compound, symmetry, system, functional, remark, result
CsCl-type NiAl(110) / C11b WSi2(110) junction, -, "bottom-to-top order, 8:5 surface-cell match, maximum strain 1.6%, 24° twist between close-packed rows of successive crystals", r2SCAN, this method missed its lab check; an idealized interface, work of adhesion (WoA) at the bottom NiAl/top WSi₂ interface 3.11 J m⁻²
B₂H₆ adsorbed on the clean Ru(0001) surface, -, "coverage 0.99 per nm², reacted: split into B2H5 (on Ru) and H (on Ru), 2 B-H bonds opened", rev-vdW-DF2, -, shortest B(adsorbate)-Ru(surface) bond length 2.16 angstrom
bare Cu(111), -, "surface Cu atom (bonded to 9 Cu, and to Cl and Mo of the adsorbate; level with the adsorbate-free surface's top heavy atom; one of 2 alike) beside reacted MoOCl4 (split into Cl3MoO (on Cu) and Cl (on Cu)), coverage 1.14 per nm²", RPBE ΔSCF on r2SCAN+rVV10 geometries, "its lab check passed, but had no case like this; other products may be lower", Fermi-referenced Cu 2p3/2 XPS binding energy calibrated to a single measured peak 932.60 eV; EB(Cu 2p3/2) − EB(substrate Cu 2p3/2) -0.21 eV
gaseous TeMe(SMe), -, name: (methanethiolato)(methyl)tellurium, CCSD(T)//ωB97X-D3(BJ), not checked against measurements, vertical IE 8.15 eV; adiabatic ionization potential 7.70 eV; electron affinity E(optimized neutral) − E(optimized anion) 0.59 eV; vertical detachment energy (VDE) of the anion 1.40 eV
LiC₆, P6/mmm, "(0001)-oriented single crystal, current direction [11-20], completely diffuse boundary scattering at the surfaces", r2SCAN + a Boltzmann size-effect model, not checked against measurements; its bulk resistivity comes from a calculation that missed its lab check, resistivity of a 5 nm wide square wire at 295 K 16.4 micro-ohm cm; resistivity of a 10 nm wide square wire at 295 K 9.48 micro-ohm cm; resistivity of a 20 nm wide square wire at 295 K 5.91 micro-ohm cm
SiCl₂I₂ adsorbed on the Si-terminated Mo₃Si(110) surface, -, -, r2SCAN+rVV10//rev-vdW-DF2, the same calculation in rev-vdW-DF2 missed its lab check, adsorption energy E_ads (negative = bound) -2.05 eV; formation energy w.r.t. HCl(g) + SiH₄(g) + HI(g) + H₂(g) -5.04 eV
an O dangling bond (backed by two Hf) with added H near the interface of amorphous HfO2 on monolayer WSe2, -, 1.6 Å into the amorphous HfO2 from interface 1, HISS, one site in one model; a lower structure may be missing; not checked against measurements, "dissociation energy for release of a free H atom, defect charge q = 0 in both initial and final states 5.18 eV; binding energy (positive if bound) relative to a free H atom (Fermi level at the VBM of monolayer WSe2) 4.33 eV; binding energy (positive if bound) relative to a free H atom (Fermi level at mid-gap of monolayer WSe2) 3.42 eV; binding energy (positive if bound) relative to a free H atom (Fermi level at the CBM of monolayer WSe2) 2.51 eV"
2-atom W nucleus on low-cristobalite SiO₂(101) covered with 4.9 NH₂ per nm², -, "lowest total energy among the structures sampled, no cluster-surface reaction", r2SCAN+rVV10, "this method missed its lab check; may include a change of the surface itself; rests on an intact structure that is metastable against reacting with the surface; the surface is metastable, as it has a lower form", cluster binding energy per atom vs. separated adatoms on the surface (positive = bound) 1.91 eV; energy to remove one atom from the cluster as an isolated adatom 3.82 eV
wurtzite Al₀.₇₅Sc₀.₂₅N(0001) film sandwiched between two W(110) electrodes under short-circuit boundary conditions, -, "8 cation planes thick, ordered alloy with zigzag chains of the rarer cation, bcc W strained to fit the film, abrupt single-domain model, planes counted from the interface that the polarization points away from", r2SCAN+rVV10, not checked against measurements; the electrode is strained by up to 6.7%, N(EF) in cation plane 1 0.029 per eV per cation; N(EF) in cation plane 2 0.0020 per eV per cation; N(EF) in cation plane 3 0.00024 per eV per cation; N(EF) in cation plane 4 3.2e-05 per eV per cation; N(EF) in cation plane 5 9.1e-05 per eV per cation; N(EF) in cation plane 6 0.00071 per eV per cation
N on O's site in a stack of monoclinic HfO₂(010) between W(110) electrodes, -, "at interface 1, 1.5 Å away from the last atomic plane of the electrode, bonded to 1×Hf and 2×W, 9.4×10¹³ cm⁻²", HSE06, one site in one model; the defect moves or rebonds away from this site; includes a wider rearrangement of the stack; only its sign was checked against measurements, electron injection barrier shift (positive = EWF increase) 0.07 eV
H-terminated Ge(110) (one H per surface Ge atom), -, "etch step (*Ge)(*GeH)2GeH + HF(g) + NH3(g) → (*Ge)(*GeH)2GeF + H2(g) + NH3(g) (HF replacing H, with NH3 as the proton's relay), supercell cross-section 1.36 nm²", transition-state theory on HSE06-D3(BJ)//r2SCAN+rVV10, r2SCAN+rVV10 missed its lab check on barriers, common logarithm of the rate coefficient in s⁻¹ for crossing the barrier from the adsorbed state at 25 °C -12.6; common logarithm of the rate coefficient in s⁻¹ for crossing the barrier from the adsorbed state at 250 °C -2.2; common logarithm of the rate coefficient in s⁻¹ for crossing the barrier from the adsorbed state at 600 °C 3.3
process SnCl₂(OH)(g) + e⁻ → SnCl(OH)(g) + Cl⁺(g) + 2e⁻, -, -, r2SCAN-D4//ωB97X-D3(BJ), not checked against measurements, thermodynamic threshold energy at 0 K 14.99 eV
gaseous IrCp(CO)(NCMe), -, name: (acetonitrile)(carbonyl)(cyclopentadienyl)iridium, binary-encounter-Bethe (BEB) theory on Hartree-Fock orbitals with an ωB97M-V threshold, not checked against measurements; Hartree-Fock's electronic state may differ from DFT's, maximum total EI cross section 26.5 Å²; E(σ_max) for electron-impact ionization 76 eV
"Ge(OH)₃-H oxidation at the Ge-H bond (oxidant: HO₂⁻, solvent: water)", -, "3 additional explicit water molecules, 1 M etchant, stepwise oxidation", r2SCAN-D4/SMD//B3LYP-D4, this method missed its lab check, "G_rel of the reactant complex (RC) at 25 °C, with the infinitely separated reactants set to zero -9.3 kJ mol⁻¹; ΔG‡(TS1) vs. separated reactants (Ge–O formation, 25 °C) 12.7 kJ mol⁻¹; Gibbs free energy change for forming the intermediate adduct from the separated reactants at 25 °C -7.5 kJ mol⁻¹; ΔG(isolated reactants → TS2) at 25 °C (H-O forms while Ge-H and O-O break in TS2) 42.6 kJ mol⁻¹; G(product complex) − G(separated reactants) at 25 °C -378.5 kJ mol⁻¹"
Al, Fm-3m, "Mn-Mn pair (Mn on Al's site), 108 atoms in the defect-free supercell", r2SCAN, this method missed its lab check on indium's pairs in Cu and Ag; may not be converged with the k-mesh, "binding energy (most stable structure identified, positive for attraction and negative for repulsion) 0.051 eV"
amorphous InGaZnO₄ cooled from the melt at 3 K/ps, -, "H atom (neighbours Ga at 1.61 Å (which has 4 O); nearest O at 2.49 and 2.54 Å) at an O vacancy holding two H (charge +2; as one H on metal and a hydroxyl; the missing O was bonded to 3 Ga; nearest metals Ga at 1.6 Å, Ga at 2.1 Å, Ga at 2.7 Å, Ga at 2.9 Å and In at 3.4 Å)", HSE06 on r2SCAN geometries, "such values missed their lab check, which had only other elements; a learned potential made the glass; includes a lasting rearrangement of the glass", ²H NMR quadrupolar coupling parameter C_Q 0.058 MHz; quadrupolar asymmetry 0.23
a-Al₂O₃ with a surface OH coverage of 7.2 per nm², -, "HfCl4 adsorbed on a full inhibitor layer of butylphosphonic acid (bound by BuPO3H2 + OH* → PC4H10O3* + H2O; 5.4 per nm²), simulation cell cross-section 1.11 nm²", ωB97M-V//r2SCAN+rVV10, not checked against measurements; one patch of a glass that a learned potential made; the reference layer relaxed to a lower form; the slab has a lower form, non-dissociative adsorption energy (negative if bound) -0.47 eV
clean silicon (001) 2×1 surface with one phosphorus atom in the nearest like top-layer site not bonded to the site, -, "reaction SiH2Cl2(g) → SiHCl2* + H* (dissociative adsorption) at the two atoms of one dimer (bare Si and bare Si), periodic surface cell, 2.36 nm²", transition-state theory on HSE06-D3(BJ)//r2SCAN+rVV10, r2SCAN+rVV10 missed its lab check on barriers, "log10(rate/s⁻¹) per free site from the gas at 1 Torr, 400 °C 3.5; log10(rate/s⁻¹) per free site from the gas at 1 Torr, 600 °C 3.0; log10(rate/s⁻¹) per free site from the gas at 1 Torr, 800 °C 2.8; log10(rate/s⁻¹) per free site from the gas at 1 Torr, 1000 °C 2.6; log10 of the rate coefficient in s⁻¹ for crossing the barrier out of the adsorbed state at 400 °C 9.5; log10 of the rate coefficient in s⁻¹ for crossing the barrier out of the adsorbed state at 600 °C 10.0"
amorphous MoO₃ with 4.1 OH/nm² (model of the native oxide on Mo), -, "reaction [C6H6N]* + MoCl5 → Cl* + [C6H6N]MoCl4 at a full inhibitor layer of aniline (bound by aniline + OH* → C6H6N* + H2O; 2.7 per nm²), lateral cell area 1.46 nm², under 10 Pa of gas", transition-state theory on rev-vdW-DF2//r2SCAN+rVV10, "not checked against measurements; a structure isn't fully relaxed; from a constrained structure, not a true saddle; one patch of a glass that a learned potential made; with estimated vibrations", "log10 of net reaction events per site per second at 250 °C, disregarding competing reactions -5.3; log10 of net reaction events per site per second at 400 °C, disregarding competing reactions -4.2; log10 of net reaction events per site per second at 550 °C, disregarding competing reactions -3.5"
a-InGaZnO (In:Ga:Zn = 1:3:6) with one O atom replaced by Cl, -, site mean, HISS, "a learned potential made the glass; not checked against measurements; some of its traps are shallow in r2SCAN, and may ionise in a larger cell", trap depth Ec − Et (−1/+1) -0.13 eV
gaseous VF, -, -, PBE0-D3(BJ), -, "molecular dipole moment 3.23 D; highest occupied molecular orbital eigenvalue, ε_HOMO -5.35 eV; calculated E_gap (HOMO-LUMO) 3.37 eV; ZPE correction to the electronic energy 4.1 kJ mol⁻¹; S° at T = 298 K 243 J/(mol K); calculated harmonic wavenumber of the strongest IR absorption band 680 1/cm"
pristine W(110), -, "C atom (in C4F3; bonded to F and C, and to 3 W of the surface) of reacted hexafluorobutadiene (split into 3 × F (on W) and C4F3 (on W)), coverage = 0.88/nm2", r2SCAN+rVV10, other products may be lower, d_C-F 1.36 angstrom; d_C-C 1.46 angstrom; min. C-W bond length (to surface) 2.25 angstrom; longest C–W bond length to the surface 2.31 angstrom; vertical distance above the highest heavy atom of the adsorbate-free surface 1.5 angstrom
Ir₃Si, I4/mcm, -, r2SCAN+rVV10//rev-vdW-DF2, -, ΔfH at T = 298 K within the harmonic approximation -0.395 eV atom⁻¹
OsSi, Pm-3m, "randomly placed Os atoms on Si sites, 12% of Si sites, equivalent to 6.1 per 100 total lattice sites", PBEsol, -, theoretical density 15.2 g cm⁻³; volumetric strain with respect to the ideal crystal with an equal number of sites (error bar of at least 0.5 percentage points) 2.6 %